When the band of the antisymmetric C-H stretch of CH3 bonded to C (2 modes per cell) at the reacting site after the step Si-H* + Si(nPr)(OMe)3 → Si-Si(nPr)(OMe)2* + MeOH on Si(100)-(2×1):H with one H bonded to each Si of every dimer (computational cell 1.2 nm² in area) is calculated with DFT (PBEsol) (remark: not checked against measurements; the product may have lower forms), the infrared intensity (per cell, field normal to the surface) is 11 km/mol.
When the band of the scissor of CH2 bonded to C and N (mixed with the antisymmetric deformation of CH3 bonded to N; antisymmetric deformation of CH3 bonded to C; 2 modes per cell) at the reacting site after the step N-H* + Hf(NEtMe)4 → N-Hf(NEtMe)3* + HNEtMe on SiO2(101) (α-cristobalite, 4.9 NH2/nm²) (computational cell 1.6 nm² in area) is calculated with DFT (PBEsol) (remark: not checked against measurements; one of several forms of this termination; the product may have lower forms; rough, from few k-points), the infrared intensity (per cell, summed over both in-plane directions) is 5.3 km/mol.